GGA-PBEsol run on BaCa2Ti3O9 in Cmmm, +0.5% biaxial strain in the (100) plane finished: d_max from Ti to its first coordination shell = 1.962 angstrom, ε_⊥ (normal to the (100) plane) = -0.338 %